First-principles data

We ran rev-vdW-DF2 on the band of the N-H stretch of hydrogen-bonded NH bonded to two Si (2 modes per cell) at the reacting site after the step N-H* + SiMe2(NMe2)2 → N-SiMe(NMe2)2* + CH4 on β-Si3N4(0001) with 6.0 NH2/nm² and 6.0 NH/nm² (simulation cell of 1.5 nm²) (remark: not checked against measurements; the product may have lower forms) and found that its surface-normal component of the infrared intensity per cell is 45 km/mol.

When electron ionization of gaseous B(OH)2 with neutral loss of B(OH) to leave OH⁺ and 2 free electrons is calculated with r2SCAN-D4//ωB97X-D3(BJ) (remark: not checked against measurements), the 0 K thermochemical threshold energy is 17.47 eV.

We ran optB88-vdW//rev-vdW-DF2 on the reaction cyclo[CH(SiCl)CHCHCHCH]* → cyclo[CH(Si)CHCHCHCH]* + Cl* on Ni/Si-terminated NiSi(010) (axes b < a < c) (remark: the same calculation in rev-vdW-DF2 missed its lab check; the top lies below the separated reactants or products) and found that its activation barrier relative to the adsorbed reactant is 0.47 eV.

When an O atom (in C6H15O3Si; bonded to C and Si) of the adsorbed product of the step O-H* + Si(OEt)4 → O-Si(OEt)3* + EtOH on amorphous InGaZnO4 with 6.9 OH per nm² (coverage 0.86 per nm²) is calculated with r2SCAN ΔSCF on r2SCAN+rVV10 geometries (remark: its lab check passed, but had no case like this; one small patch, and a learned potential made the glass; the surface is metastable, as it has a lower form; the product may have lower forms), the EB(O 1s) (adsorbate-free surface E_vac = 0, calibrated to one experimental line) is 536.83 eV, the O 1s chemical shift referenced to the substrate's own O 1s line is 2.28 eV, the initial-state component of the O 1s binding energy shift with respect to the substrate line is 0.48 eV and the final-state term of ΔEB(O 1s) relative to the substrate peak is 1.80 eV.

When the reaction Hf(NEtMe)4 → Hf(NEtMe)3* + NEtMe* (Hf(NEtMe)4 = tetrakis(ethylmethylamido)hafnium) at a full inhibitor layer of trimethoxy(propyl)silane (bound by Si(nPr)(OMe)3 → SiC6H15O3* + ½ H2; 1.9 per nm²) on clean ruthenium (0001) surface (1.57 nm² slab cell, gas phase at 10 Pa) is calculated with transition-state theory on optB88-vdW//r2SCAN+rVV10 (remark: not checked against measurements; the inhibitors move aside, over an unknown barrier; with estimated vibrations), the log10(net TOF / s⁻¹) at 150 °C, without competing reactions is -25.6, the log10(net TOF / s⁻¹) at 250 °C, without competing reactions is -22.0 and the log10(net TOF / s⁻¹) at 350 °C, without competing reactions is -19.6.

When YNi12B6 (space group R-3m) (geometry optimized at the r²SCAN level) is calculated with LAK + Boltzmann transport with a constant relaxation time (remark: the same calculation in r2SCAN missed its lab check on Hall coefficients for a constant mean free path), the low-field ordinary Hall constant at 295 K for a field applied along the a direction (positive if hole-like) is -0.906 ×10⁻¹⁰ m³/C, the ordinary weak-field Hall coefficient at 295 K with the field along the c axis (negative for electron-like carriers) is 1.55 ×10⁻¹⁰ m³/C and the orientation-averaged normal Hall coefficient at 295 K (low field, negative for n-type conduction) is -0.089 ×10⁻¹⁰ m³/C.

We ran HSE06 hybrid DFT on Ti_Ga in GaP (most stable configuration of each charge state) (remark: not checked against measurements) and found that its (0/-1) charge transition level above the VBM at -1.5% hydrostatic volume change is 1.547 eV, its (0/-1) charge transition level above the VBM at +1.5% hydrostatic volume change is 1.528 eV, its charge transition level ε(0/-1) relative to the VBM at -2% biaxial strain in the (001) plane, most favorable defect orientation is 1.515 eV, its charge transition level ε(0/-1) relative to the VBM at +2% biaxial strain in the (001) plane, most favorable defect orientation is 1.415 eV, its Fermi level above EV at which the stable charge state changes between 0 and -1, for the lowest-energy defect orientation at -1% strain under uniaxial stress along [110] is 1.492 eV and its Fermi level above EV at which the stable charge state changes between 0 and -1, for the lowest-energy defect orientation at +1% strain under uniaxial stress along [110] is 1.507 eV.

When the etch step *WO + *O → WO2(g) (the W is an adatom, and takes O from the terrace) on W(110) with 3.5 O per nm² on its terrace (1.13 nm² cell) is calculated with r2SCAN+rVV10, the ΔZPE of the barrier is -0.04 eV and the zero-point energy correction to the reaction energy, products separated is -0.04 eV.

We ran HSE06+rVV10 on r2SCAN+rVV10 geometries on isolated Sb atom on substrate-free 1T-ZrS2 single layer with a cross-layer S vacancy pair on nearest-neighbour top and bottom sites (remark: not checked against measurements; may not be converged; the empty opening is metastable; leaving the opening costs more) and found that its permeation barrier across the sheet, referenced to the landing site is 1.85 eV.

We ran B2GP-PLYP-D3(BJ)//ωB97X-D3(BJ) on the appearance of Cl⁺ from gaseous SnClI3 under electron impact (co-products: SnI3 + 2 e⁻) (remark: not checked against measurements) and found that its 0 K thermochemical threshold energy is 16.21 eV.

We ran r2SCAN+rVV10 on a free-standing (001) film of 6 cation layers cut from tetragonal (P42/nmc) HfO2 (indexed on a 3.6 × 3.6 × 5.2 Å cell, 1×2 cell, bare) (remark: not checked against measurements) and found that its parent bulk phase energy with the monoclinic (P21/c) bulk set to zero is 127.8 meV per cation.

We ran ωB97M-V//ωB97X-D3(BJ) on the gas-phase reaction P(O)H⁻ → PH⁻ + O (remark: not checked against measurements) and found that its D(0 K) is 5.91 eV.